orthorhombic Mg₅SrBa₆ (space group Immm) / DFT (r2SCAN) / incompressibility: 15 GPa
RhPd8 (space group I4/mmm) / DFT (r2SCAN) / formation energy per atom: 0.02 eV/atom
monoclinic AgLi₂Na₃Cl₆ (space group C2/m) / DFT (r2SCAN) / effective mass of electrons at an angle of 9° to the normal of the (100) plane: 0.46 m₀ / electron effective mass along b: 0.47 m₀ / effective mass of electrons at an angle of 9° to the crystallographic c axis: 0.48 m₀
tetragonal Bi₂Pd₄Zr₃Sb₂ (space group I4̄2m) / r2SCAN shifted to the HSE06 gap / refractive index at 589 nm (E ⊥ c): 5.37 / RI at 589 nm (along c): 5.73
monoclinic ZnB₂F₈ (space group C2/c) / r2SCAN+rVV10 / ratio of bulk modulus to shear modulus: 1.86 / longitudinal sound velocity: 2.63 km/s / shear wave velocity: 1.47 km/s / mean acoustic wave velocity: 1.64 km/s / characteristic Debye temperature Θ: 217 K / minimum lattice thermal conductivity: 0.61 W/m-K
tetragonal Al₂Y₅As (space group I4/mcm) / DFT (r2SCAN) / real part of the dielectric function at 633 nm: -2.8 / ε″(633 nm): 15
La2InSn2 (space group P4/mbm) / DFT (r2SCAN) / imaginary part of the dielectric constant due to interband transitions at 3 eV: 14 / imaginary part of the dielectric constant due to interband transitions at 5 eV: 7.6
tetragonal Sn₄AgMg₃Sr₂ (space group P4̄m2) / DFT (r2SCAN) / lightness (L*): 72 / redness (a*): 1 / b* coordinate in CIELAB colour space: -12 / colour coordinate C* (CIELAB): 12
cubic Sn₄Rh₄La₃ (space group I4̄3m) / DFT (r2SCAN) / net magnetization: 0.050 T / spin polarization at the Fermi level: 71 %
orthorhombic BiAu₃La (space group Cmcm) / DFT (r2SCAN) / DOS at EF with SOC: 0.40 per eV per atom
tetragonal CoCsC₄O₄ (space group I4̄) / DFT (r2SCAN) / energy above the convex hull: 239 meV atom⁻¹ / cohesive energy per atom: 5.63 eV/atom / mass density: 2.72 g/cm^3
monoclinic U₃O₇S (space group Pm) / r2SCAN+U / computed band gap: 1.20 eV